| Formula | Symmetry | Functional | Density [g/cm³] | Energy relative to competing phases [meV/atom] |
|---|---|---|---|---|
| Li1 Mo1 O2 | Fd-3m | r²SCAN+U+rVV10 | 5.56 | 7 |